Calculated properties

Co on Ti's site in rutile TiO2 (space group P42/mnm) (net spin 1 μB at charge 0 and 2 μB at charge -1, in a metastable form at charge -1) was studied in HISS (remark: the same atoms are lower as another defect; a lower electronic state was found; depends on the cell's size; the host also self-traps holes; such barriers missed their lab check, and real ones can be far lower), where its Eb,p (classical, CC diagram, q = -1 before capture) equals 0.02 eV and its hole capture barrier from Marcus theory (initial charge state -1) equals 0.03 eV.
V(Ga)-H(i) in hexagonal gallium(III) nitride (net spin moment: 2 μB for charge 0, 1 μB for charge -1) was studied in DFT-HSE06 (remark: the spin is unsure; the carrier moves to other atoms on the way, and a lower barrier may exist; the carrier changes its orbital on the way; such barriers missed their lab check, and real ones can be far lower), where its Eb,p (classical, CC diagram, q = -1 before capture) equals 0.81 eV and its hole capture barrier from Marcus theory (initial charge state -1) equals 0.28 eV.